Within PBEsol, the band of the bend of OH bonded to Hf (mixed with the torsion of OH bonded to Si; one mode per cell) at the reacting site after the step Hf-O-H* + TiCl4 → Hf-O-TiCl3* + HCl (earlier: HfCl4 binds at O-H and loses Cl as HCl, then H2O replaces the grafted group's Cl with OH, releasing HCl (three times)) on α-cristobalite SiO2(101) with 4.9 single silanols per nm² (1.6 nm² cell) (remark: not checked against measurements; the product may have lower forms) is found to have an IR band intensity per simulation cell (electric field along the surface normal) of 8.2 km/mol.